Simulation summary

Task: estimate the DFT-r2SCAN result for orthorhombic MnPt<sub>2</sub>Si (Cmcm, no. 63).
Answer: saturation magnetic polarisation J<sub>s</sub> 0.82 T and spin polarisation at the Fermi level 25 %

Q: What does DFT-r2SCAN give for AlTa3N4 (Pm-3m)?
A: The imaginary part of the dielectric constant due to interband transitions at 0.5 eV is 69, the imaginary part of the dielectric constant due to interband transitions at 0.75 eV is 59, the imaginary part of the dielectric constant due to interband transitions at 1 eV is 35, the imaginary part of the dielectric constant due to interband transitions at 1.25 eV is 17, the imaginary part of the dielectric constant due to interband transitions at 1.5 eV is 10 and the imaginary part of the dielectric constant due to interband transitions at 2 eV is 3.8.

Task: estimate the r2SCAN+rVV10 result for monoclinic AgSbTe (C2/m, no. 12).
Answer: resistivity–mean free path product along the worst axis 91.8 ×10⁻¹⁶ Ω m²

Q: What does DFT-r2SCAN give for orthorhombic AgAl<sub>3</sub>Ca (Cmcm, no. 63)?
A: The electric field gradient (EFG) V<sub>zz</sub> at calcium nuclei is 1.57 ×10²¹ V/m², the asymmetry parameter η of the Ca EFG tensor is 0.03, the Ca NQCC (absolute value) is 1.55 MHz, the highest-frequency Ca NQR line is 0.332 MHz, the electric field gradient (EFG) V<sub>zz</sub> at silver nuclei is -6.56 ×10²¹ V/m² and the asymmetry parameter η of the Ag EFG tensor is 0.30.

Q: What does DFT-r2SCAN give for triclinic Ba<sub>2</sub>O<sub>7</sub>P<sub>2</sub> (P1, no. 1)?
A: The E_above_hull is 66 meV atom⁻¹, the cohesive energy of the solid is 5.75 eV per atom and the crystallographic density D<sub>x</sub> is 4.44 g/cc.
Experiment gives Ba2O7P2 (phase not stated) a density of 3.9 g/cm³ (293 K).

Q: What does r2SCAN+rVV10 give for orthorhombic CsPaS<sub>5</sub>Sr<sub>2</sub> (Immm, no. 71)?
A: The electron effective mass m<sub>n</sub>* (density of states) is 10 m_0, the CB effective density of states at room temperature is 7.9e+20 cm^-3, the gap to the next-higher conduction band is 0.01 eV, the hole effective mass is 1.4 m_0, the hole DOS effective mass is 4.6 m_0 and the effective density of states at the valence band edge at room temperature is 2.4e+20 cm^-3.

Q: What does DFT-r2SCAN give for orthorhombic DyFO<sub>4</sub>S (Pnma, no. 62)?
A: The d<sub>NN</sub>(S–O) is 1.45 angstrom and the d<sub>NN</sub>(Dy–F) is 2.18 angstrom.

Task: estimate the DFT-HSE06 result for orthorhombic CuNa<sub>3</sub>O<sub>2</sub> (Ibam, no. 72).
Answer: calculated band-gap energy 2.5 eV

Q: What does r2SCAN+U give for monoclinic Cs<sub>2</sub>Cu<sub>3</sub>F<sub>12</sub>Ti (P2<sub>1</sub>/c, no. 14)?
A: The total magnetic moment per atom is 0.0 μ_B/atom.

Q: What does DFT-r2SCAN give for ZnTeF6 (R-3)?
A: The Zn 3d electron count per atom (filled states) is 9.9, the DOS-weighted average of E − E<sub>VBM</sub> over occupied Zn 3d states is -4.24 eV, the Te 5s electron count per atom (filled states) is 1.8, the DOS-weighted average of E − E<sub>VBM</sub> over occupied Te 5s states is -8.14 eV, the Te 5p electron count per atom (filled states) is 1.3 and the DOS-weighted average of E − E<sub>VBM</sub> over occupied Te 5p states is -6.38 eV.

Q: What does r2SCAN+rVV10 give for TlRhUSe3 (Cmcm)?
A: The electric field gradient (EFG) V<sub>zz</sub> at thallium nuclei is -2.29 ×10²¹ V/m², the asymmetry parameter η of the Tl EFG tensor is 0.08, the electric field gradient (EFG) V<sub>zz</sub> at rhodium nuclei is -10.6 ×10²¹ V/m² and the asymmetry parameter η of the Rh EFG tensor is 0.67.

Task: estimate the DFT-r2SCAN result for orthorhombic HfRh<sub>2</sub>Sn<sub>2</sub> (Pmmn, no. 59).
Answer: Fermi-level DOS projected onto Hf 5d orbitals (per eV per Hf atom) 0.37, Fermi-level DOS projected onto Rh 4d orbitals (per eV per Rh atom) 0.50, Fermi-level DOS projected onto Sn 5s orbitals (per eV per Sn atom) 0.037 and Fermi-level DOS projected onto Sn 5p orbitals (per eV per Sn atom) 0.24

Task: estimate the DFT-r2SCAN result for cubic O<sub>6</sub>PaRhSr<sub>2</sub> (Fm-3m, no. 225).
Answer: ΔH<sub>f</sub> -2.9 eV per atom

Task: estimate the DFT-r2SCAN result for Sr2F5 (Ibam).
Answer: total magnetic moment per atom 0.1 μ_B/atom

Q: What does DFT-r2SCAN give for cubic CrRuSiV (F-43m, no. 216)?
A: The bare intraband plasma frequency ħω_p is 3.39 eV, the energy of the lowest plasmon mode is 20.92 eV, the solar absorptivity of the opaque material is 47 %, the visible light transmittance of a 10 nm film is 12 % and the mean imaginary part of the interband dielectric function from 800 to 2500 nm is 19.

Q: What does DFT-r2SCAN give for tetragonal InPd<sub>5</sub>S (P4/mmm, no. 123)?
A: The calculated band-gap energy is 0.0 eV.